| Compound | Case | Method | Remark | Bader net atomic charge of the reacting Si at the saddle point [e] | Bader net atomic charge of the reacting O at the saddle point [e] | Bader net atomic charge of the reacting S at the saddle point [e] | Bader net atomic charge of the reacting H at the saddle point [e] |
|---|---|---|---|---|---|---|---|
| methylated amorphous SiO2 with 2.8 Si-CH3/nm² and 1.4 OH/nm² (model of SiOCH) | reaction OH* + MeSH → SMe* + H2O (MeSH = methanethiol), slab cell with a surface area of 1.45 nm² | r²SCAN+rVV10 | one patch of a glass that a learned potential made; the slab may have a lower form | 3.27 | -1.33 | -0.59 | 0.54 |